[PBEsol] Rb2N2O3S3 (Pm): theoretical Eg^dir = 1.253 eV